r2SCAN predicts that the (Si(Ga) + N(O)) complex in InGaZnO₄ in P2/m (Ga/Zn row ordering, q = +1, point group C1) has an interatomic distance d_Si–O from the defect Si, averaged over 3 adjacent O atoms of 1.668 Å, a nitrogen–silicon bond distance in the defect center of 1.756 Å and a total magnetic moment (spin contribution) of 1 Bohr magnetons.
r2SCAN gives the (Si(Hf) + Sc(Hf)) complex in monoclinic HfO₂ in P2₁/c (C1 geometry, q = -1) an interatomic distance d_Si–O from the defect Si, averaged over 3 adjacent O atoms of 1.665 Å and a total magnetic moment (spin contribution) of 0 Bohr magnetons.